DFT (r2SCAN) gives a dilute Tl impurity in Hf<sub>2</sub>Ti<sub>2</sub>N<sub>3</sub> [C2/m] a Hf-site substitutional solution enthalpy of Tl of 4.86 eV, a ΔH<sub>sol</sub>(Tl on Hf site) at saturation of 4.86 eV and a relaxation volume of Tl on the Hf site of 6.1 Å^3.